DFT (r2SCAN) gives rhombohedral Nb₃Mo₃Al₂ in R32, no. 155 a width of the hyperbolic range of photon energy of 0.00 eV, a chroma C* of 2, a lightness L* of 79.4, a redness a* of 2, a yellowness b* of -1 and a least plasma energy over polarisations of 2.91 eV.
DFT (r2SCAN) gives Y2Zr3Si4 in P21/c a width of the hyperbolic range of photon energy of 0.00 eV, a chroma C* of 3, a lightness L* of 72, a redness a* of 1, a yellowness b* of 3 and a least plasma energy over polarisations of 2.10 eV.
r2SCAN+rVV10 gives rhombohedral SnSb₃ in R3̄m, no. 166 a width of the hyperbolic range of photon energy of 0.00 eV, a chroma C* of 3, a lightness L* of 90, a redness a* of -2, a yellowness b* of -2 and a least plasma energy over polarisations of 3.59 eV.
r2SCAN+rVV10 gives cubic Ba₁₂In₃O₄ in Im3̄, no. 204 a width of the hyperbolic range of photon energy of 0.00 eV, a chroma C* of 1, a lightness L* of 68.1, a redness a* of -1, a yellowness b* of 0.0 and a least plasma energy over polarisations of 1.71 eV.
DFT (r2SCAN) predicts that tetragonal LaMg₄Zn₂ in P4₂/mnm, no. 136 has a width of the hyperbolic range of photon energy of 0.00 eV, a chroma C* of 8, a lightness L* of 88, a redness a* of -1, a yellowness b* of 8 and a least plasma energy over polarisations of 3.26 eV.
DFT (r2SCAN) gives orthorhombic Sc₆Ni₂Cd in Immm, no. 71 a width of the hyperbolic range of photon energy of 0.00 eV, a chroma C* of 3, a lightness L* of 76, a redness a* of 3, a yellowness b* of 2 and a least plasma energy over polarisations of 1.26 eV.
DFT (r2SCAN) predicts that cubic Ti₃WN₄ in Pm3̄m, no. 221 has a width of the hyperbolic range of photon energy of 0.00 eV, a chroma C* of 15, a lightness L* of 93, a redness a* of -2, a yellowness b* of 15 and a least plasma energy over polarisations of 8.43 eV.
DFT (r2SCAN) predicts that orthorhombic YZr₂Sn in Cmcm, no. 63 has a width of the hyperbolic range of photon energy of 0.00 eV, a chroma C* of 5, a lightness L* of 78, a redness a* of -4, a yellowness b* of 4 and a least plasma energy over polarisations of 0.95 eV.
DFT (r2SCAN) predicts that orthorhombic Pd₇Se₄ in P2₁2₁2, no. 18 has a width of the hyperbolic range of photon energy of 0.00 eV, a chroma C* of 8, a lightness L* of 78, a redness a* of -1, a yellowness b* of 8 and a least plasma energy over polarisations of 2.04 eV.
r2SCAN+rVV10 predicts that tetragonal SrBiMn₂O₆ in I4mm, no. 107 has a width of the hyperbolic range of photon energy of 0.00 eV, a chroma C* of 17, a lightness L* of 41, a redness a* of 16, a yellowness b* of -7 and a least plasma energy over polarisations of 3.22 eV.
r2SCAN+rVV10 gives Sc4Rh in I4/m a width of the hyperbolic range of photon energy of 0.00 eV, a chroma C* of 4, a lightness L* of 74, a redness a* of 3, a yellowness b* of 3 and a least plasma energy over polarisations of 1.92 eV.
r2SCAN+rVV10 predicts that trigonal Ti₈Al₄CN₃ in P3̄m1, no. 164 has a width of the hyperbolic range of photon energy of 0.00 eV, a chroma C* of 5, a lightness L* of 74, a redness a* of -3, a yellowness b* of -4 and a least plasma energy over polarisations of 2.22 eV.